Computed values

AM05 predicts that In4AlP3Sb2 in I-4m2 has a direction-averaged hole mass mh (harmonic mean) of 0.087 m₀.
optB86b-vdW predicts that the neutral tantalum vacancy (site 2 of 3) in Ta₃TiVC₅ (tantalum titanium vanadium carbide) in R3m (supercell of 40 atoms) (remark: doubtful: the cells may differ in a second way, such as a distortion that only some of them made, so their differences needn't come from the stated change) has an electronic DOS in a window of about ±0.4 eV centered on the Fermi energy of 0.339 states/eV per atom.
DFT-r2SCAN gives a (112̄0)-oriented surface of As₂In₅N₂Sb in R3m (t_film = 8.0 Å) an ionization potential of 4.8 eV.
PET-OMAD-S (machine-learned potential) predicts that Pt₃SSe₃Te₂ in Cm has an atomic volume of 21 Å³ per atom.
AM05 gives Cd₄MgS₃Te₂ in I4̄m2 (remark: doubtful: it includes the strain energy of another functional's geometry) an E_form of -0.6 eV atom⁻¹.
DFT-PBEsol predicts that BiS₄Sb₃Sc₈ in Fmm2 has an atomic volume of 21 Å³ per atom.
MVS predicts that a sheet of MoSSe in Pnnm (3 layers thick) has an electron affinity of 4.3 eV.
DFT-PBEsol predicts that Al₃GaO₄ (aluminum gallium oxide) in C2 has an atomic volume of 13 Å³ per atom.
DFT-r2SCAN gives neutral antisite niobium on the chromium sublattice in Ba₃NbCr₂O₉ (barium niobium chromium oxide) in P3̄m1 (supercell of 30 atoms) an electronic DOS in a window of about ±0.4 eV centered on the Fermi energy of 0.005 states/eV per atom, a total spin magnetic moment of the cell of 3 Bohr magnetons and a highest spin moment of any atom of 2.460 Bohr magnetons.
DFT-PBEsol predicts that palladium incorporated on the gold sublattice (5-fold site) in intermetallic LaAu₃In₄ in P4/mmm (1 in every 12 substituted) has a substitution energy E_sub of -0.2 eV.
DFT-HSE06 predicts that a (0 1 0)-oriented surface of Pb₅STe₄ in C2/m (t_film = 4.5 Å) has a computed minimum vertical band gap of 1.659 eV.
DFT-PBEsol gives the neutral oxygen vacancy (site 2 of 5) in MgCrO₄ (magnesium chromium oxide) in C2/m (relative to the pure elements, supercell of 24 atoms) an E_f of 3.8 eV.